Calculated properties

Compound & Space group & Case & Functional & Result & expt. \\
\hline
half-Heusler titanium cobalt antimonide & - & -3% (111) biaxial strain & DFT-PBEsol & computed energy band gap 0.97 eV & - \\
LiOH (anhydrous lithium hydroxide) & P4/nmm & +1% (001) biaxial strain & r2SCAN+D3(BJ) & out-of-plane strain normal to (001) -0.821 % & - \\
InGaAs2 & Pmn21 & - & DFT-r2SCAN & cell volume per atom 25.5 Å3/atom & - \\
t-zirconium oxide & - & -2.4% (001) biaxial strain & DFT (LDA) & computed min. direct gap 4.217 eV & ZrO2 (tetragonal, P42/nmc): smallest direct gap 5.87 eV (film, nanostructure, 5 nm layers in Al2O3 nanolaminate, Al2O3 absorption subtracted, optical transmission and reflection) \\